| crystal | space group | case | functional | remark | result |
|---|---|---|---|---|---|
| Li2PtH6 | No. 225 | uniaxial strain ∥ [110]: -2% | MACE-MPA-0+D3(BJ) (machine-learned potential) | - | total energy per atom referenced to zero strain 0.676 meV/atom; σ (uniaxial, tension positive) -1.371 GPa |
| Zn2In2S5 | R3m | -0.75% biaxial strain in the (11-20) plane | r2SCAN+D3(BJ) | - | total energy per atom referenced to zero strain 0.848 meV/atom; average in-plane stress (tensile positive) -0.792 GPa |
| ScO2 | No. 12 | (001) plane strained biaxially by -2.4% | HSE06 | doubtful: two programs disagree under PBEsol | total energy per atom referenced to zero strain 13.15 meV/atom |
| Ta2V3W | No. 166 | (11-20) plane strained biaxially by +2% | PET-OMAD-S (machine-learned potential) | - | total energy per atom referenced to zero strain 9.399 meV/atom; average in-plane stress (tensile positive) 4.871 GPa |
| LaAuPb | No. 186 | strained +0.75% in shear between [1-100] and [0001] | MACE-MPA-0 (machine-learned potential) | - | total energy per atom referenced to zero strain 0.175 meV/atom; shear stress τ 0.269 GPa |
| Sn4Si9C | Cm | +1.6% uniaxial strain along [001] | BEEF-vdW | - | total energy per atom referenced to zero strain 2.387 meV/atom; σ (uniaxial, tension positive) 2.175 GPa |
| NiPd5Si3 | I-4m2 | -1.5% uniaxial strain along [100] | SevenNet-l3i5 (machine-learned potential) | - | total energy per atom referenced to zero strain 1.265 meV/atom; σ (uniaxial, tension positive) -1.726 GPa |
| BeCdZnSe3 | No. 44 | uniaxial strain ∥ [010]: -1.2% | PBEsol | - | total energy per atom referenced to zero strain 0.819 meV/atom; σ (uniaxial, tension positive) -0.928 GPa |
| CsCuF6 | R-3 | +1.5% biaxial strain in the (10-10) plane, other dimensions held | PET-OMAD-S (machine-learned potential) | - | total energy per atom referenced to zero strain 0.776 meV/atom; average in-plane stress (tensile positive) 0.476 GPa |
| Ag6AsPO8 | No. 146 | (10-10) plane strained biaxially by -1.5% | CHGNet 0.3.0 (machine-learned potential) | - | total energy per atom referenced to zero strain 0.522 meV/atom; average in-plane stress (tensile positive) -0.369 GPa |
| SrAg2SnS3Se | No. 1 | uniaxial ε_[010] = +1.5%, ε⊥ = 0 | PBEsol | - | total energy per atom referenced to zero strain 0.855 meV/atom; σ (uniaxial, tension positive) 0.832 GPa |
| MnCo4Ga3 | No. 47 | (100) plane strained biaxially by +2.4%, remaining dimensions unchanged | PBEsol | doubtful | total energy per atom referenced to zero strain 16.54 meV/atom |
| Pt2Ag5Au5 | Pmmm | +1% uniaxial strain along [010] | EAM (force field) | - | total energy per atom referenced to zero strain 0.301 meV/atom; σ (uniaxial, tension positive) 0.587 GPa |
| dhcp Al | No. 194 | (0001) plane strained biaxially by +2.25%, remaining dimensions unchanged | PET-MAD-S 1.6 (machine-learned potential) | - | total energy per atom referenced to zero strain 9.791 meV/atom; average in-plane stress (tensile positive) 4.117 GPa |
| Fe5Al3 | No. 65 | uniaxial strain ∥ [001]: +0.75% | MEAM (force field) | - | total energy per atom referenced to zero strain 0.374 meV/atom; σ (uniaxial, tension positive) 1.308 GPa |
| ordered PbS0.625Se0.125Te0.25 | No. 10 | uniaxial strain ∥ [001]: +3% | SOGGA11 | - | total energy per atom referenced to zero strain 2.938 meV/atom; σ (uniaxial, tension positive) 1.240 GPa |